Calculated properties

Crystal, Space group, Case, Theory, Result
MgCdTe2, "I-42d, no. 122", -, r2SCAN meta-GGA, atomic volume 34.5 A^3/atom
Sr2La2Sc2O7S, Cmmm, -, r2SCAN meta-GGA, atomic volume 16.1 A^3/atom
GdPaO4, "P4/mmm, no. 123", -, r2SCAN meta-GGA, atomic volume 13.1 A^3/atom
NaW3S7, "P1, no. 1", -, r2SCAN+rVV10, magnetization M 0.00 μB per atom
K2MgSn, P63/mmc, -, r2SCAN meta-GGA, density ρ 2.52 g/cc; formation energy ΔE_cp relative to the most competing phases 13 meV per atom; cohesive energy of the solid 1.90 eV per atom
Tl2SbF7, "P-1, no. 2", -, r2SCAN meta-GGA, bulk elastic modulus 14 GPa
CaB3N, "P21/c, no. 14", (11-1) surface, r2SCAN meta-GGA, ionization energy 3.58 eV
Fe5Ge2B, I4/mcm, -, r2SCAN meta-GGA, atomic volume 11.3 A^3/atom
KNa2VO4, I-42m, -, r2SCAN meta-GGA, bulk elastic modulus 47 GPa
CsHf12B27, "P-3m1, no. 164", -, r2SCAN meta-GGA, magnetization M 0.00 μB per atom
Ti2Ir4CuGa, "P4/mmm, no. 123", -, r2SCAN meta-GGA, formation energy from the elements -0.74 eV per atom
In4Nb3O6, P-6m2, -, r2SCAN+rVV10, density ρ 7.44 g/cc; formation energy ΔE_cp relative to the most competing phases 45 meV per atom; cohesive energy of the solid 5.61 eV per atom; D(E_F) 0.23 per eV per atom